LiSbSe2 in Cm was studied in DFT (LDA), where its shortest distance from Sb to its first shell of neighbours equals 2.535 Å and its longest distance from Sb to its first shell of neighbours equals 3.119 Å. gold tin antimonide (AuSn8Sb) in C222, orthorhombic ((010) biaxial strain, ε = -0.75%) was studied in DFT-PBEsol (remark: doubtful: the k-mesh, or the interpolation on it, may be too coarse), where its shortest distance from Sb to its first shell of neighbours equals 3.088 Å and its longest distance from Sb to its first shell of neighbours equals 3.147 Å. Within rev-vdW-DF2, CuSb4AlTe8 in C2/m, monoclinic is found to have a shortest distance from Sb to its first shell of neighbours of 2.919 Å and a longest distance from Sb to its first shell of neighbours of 3.317 Å. Within DFT-r2SCAN, ordered Ga0.5Al0.5Sb in Cm, monoclinic is found to have a shortest distance from Sb to its first shell of neighbours of 2.786 Å and a longest distance from Sb to its first shell of neighbours of 3.487 Å. Ba2Au3Sb3O8 in R32, rhombohedral (at a pressure of 2.5 GPa) was studied in DFT-PBE (remark: doubtful), where its shortest distance from Sb to its first shell of neighbours equals 2.175 Å. Within DFT-PBEsol, Ru3Sb4 in C2/m is found to have a shortest distance from Sb to its first shell of neighbours of 2.584 Å and a longest distance from Sb to its first shell of neighbours of 2.790 Å. diantimony pentoxide in P21/c, monoclinic was studied in DFT-r2SCAN, where its shortest distance from Sb to its first shell of neighbours equals 1.882 Å and its longest distance from Sb to its first shell of neighbours equals 2.148 Å. LiSbS2 in C2/c, monoclinic (uniaxial [010] strain of +0.8%) was studied in DFT-PBEsol (remark: doubtful), where its shortest distance from Sb to its first shell of neighbours equals 2.570 Å and its longest distance from Sb to its first shell of neighbours equals 2.825 Å. Within DFT-PBE, In6PAs3Sb2 in P3m1 (-1.2% biaxial strain in the (0001) plane) (remark: doubtful: the k-mesh, or the interpolation on it, may be too coarse) is found to have a shortest distance from Sb to its first shell of neighbours of 3.113 Å and a longest distance from Sb to its first shell of neighbours of 3.148 Å. Within PBE+D3(BJ), SbAs7 in Pm, monoclinic is found to have a shortest distance from Sb to its first shell of neighbours of 2.688 Å and a longest distance from Sb to its first shell of neighbours of 2.701 Å. Within rVV10, SbBN2 in C2/m, monoclinic is found to have a shortest distance from Sb to its first shell of neighbours of 2.032 Å and a longest distance from Sb to its first shell of neighbours of 2.117 Å. NaSb2NbO6 in P4mm, tetragonal (at a pressure of 2 GPa) was studied in PBE+D3(BJ) (remark: doubtful), where its shortest distance from Sb to its first shell of neighbours equals 2.001 Å.